* Cs₃BiO₃ [P2₁3, no. 198], element: Cs: r2SCAN, initial state alone mean initial-state estimate of the Cs 3d5/2 binding energy 722.76 eV, range of the initial-state estimates of Cs 3d5/2 over the sites 0.76 eV